DFT results

| compound | space group | case | functional | ionisation energy [eV] |
|---|---|---|---|---|
| Al3GaP2As2 | P3m1 | (11-20) face, 5.9 Å film | HSE06 | 6.02 |
| ZnRbP | P-6m2 | (11-20) face, 12.2 Å film | SG4 | 3.22 |